DFT results

Crystal, Case, Functional, Remark, "log10(sr) at 300 °C, with sr the reactive sticking coefficient without blocking by the layer"
BH3(ads) → BH2(ads) + H(ads) on Mo(110) at a N(CH3)2 precoverage of 4.5 nm⁻², 1.12 nm² cell, harmonic transition-state theory on rev-vdW-DF2, "this method missed its lab check on clean surfaces' barriers; the layer rearranges into a higher form than its reference, and a lower one may exist; any barrier to entering the layer is left out", 0.0
the reaction Ru(CH2CHCHCH2)(CO)3* → Ru(CH2CHCHCH)(CO)3* + H* on Ru(0001) precovered with 10.1 O per nm², 1.59 nm² cell, harmonic transition-state theory on RPBE//rev-vdW-DF2, "may be too fast, as any rise to the separated fragments isn't counted", -29.4
the reaction RhCp(CO)2* → Rh(CO)2* + (Cp)* on Rh(211) precovered with 7.9 O per nm², 1.78 nm² cell, harmonic transition-state theory on optB88-vdW//rev-vdW-DF2, "the same calculation in rev-vdW-DF2 missed its lab check on clean surfaces' barriers; the layer rearranges into a higher form than its reference, and a lower one may exist; may be too fast, as any rise to the separated fragments isn't counted", 0.0
the reaction Ir(CH2CHCH2)(CO)3* → Ir(CH2CHCH)(CO)3* + H* on Ir(211) precovered with 7.7 O per nm², 1.82 nm² cell, harmonic transition-state theory on r²SCAN+rVV10//rev-vdW-DF2, "the same calculation in rev-vdW-DF2 missed its lab check on clean surfaces' barriers; a lower path, on which other bonds change too, may exist; the path may rise further; only an estimate, as no saddle converged; may be too fast, as any rise to the separated fragments isn't counted", 0.0